{"formula": "cubic perovskite cesium lead bromide", "xc": "HSE06@PBE", "calculated direct gap E_g,dir [eV]": 1.949}
{"formula": "Hg₅ZnS₂Te₄", "sg": "P3m1, No. 156", "xc": "GGA-PBEsol", "volumetric mass density [g cm⁻³]": 7.502, "mean distance to the closest neighbouring atom [Å]": 2.626, "unit-cell edge length a [Å]": 4.408, "mean distance between the mercury site and the 4 closest atoms [Å]": 2.729}
{"formula": "TiNb15", "sg": "Pm-3m", "xc": "PET-OMAD-S (machine-learned potential)", "G_VRH [GPa]": 20.03, "VRH Young's modulus [GPa]": 57.41, "elastic stiffness c11 [GPa]": 188.9, "elastic stiffness c12 [GPa]": 120.3, "elastic stiffness c44 [GPa]": 13.74, "Poisson's ratio (Hill)": 0.433}
{"formula": "C₁₂H₁₆Cl₄N₂O₆Pt", "sg": "P1̄, No. 2", "case": "at 4 GPa", "xc": "EV93", "remark": "doubtful", "harmonic average of the effective mass of holes over crystal directions [mₑ]": 6.914}
{"formula": "Ta₉Nb₂", "sg": "C2/m, No. 12", "xc": "PET-OMAD-S (machine-learned potential)", "softest optical mode frequency at q = 0 (negative if unstable) [cm-1]": 55.82}
{"formula": "Sc₂InSe", "sg": "R3̄m, No. 166", "case": "+3% uniaxial strain parallel to [112̄0]", "xc": "PET-OMat-S (machine-learned potential)", "mean atomic volume [Å^3/atom]": 22.9}
{"formula": "V3Ta2Al", "sg": "P4/mmm", "xc": "HSE06", "remark": "without LO-TO splitting", "highest Γ-point phonon frequency [cm-1]": 331}
{"formula": "Ba2Pd2TeSeO12", "sg": "C2", "case": "on the lattice of Ca2Pd2TeSeO12", "xc": "HSE06", "mean distance to the closest neighbouring atom [Å]": 1.907, "mean distance between the barium site and the 6 closest atoms [Å]": 2.453}